{"compound": "AgInGeTeS3", "space_group": "P1", "method": "HSE06", "remark": "doubtful: it includes the strain energy of another functional's geometry", "E_mix (ref. AgInGeS4 and AgInGeTe4, both I-4) [meV atom⁻¹]": 14.06}